| Compound | Space group | Functional | E$_{form}$ [eV/atom] |
|---|---|---|---|
| tetragonal Pb$_{3}$HgTe$_{4}$ | #123 | BLYP | -0.35 |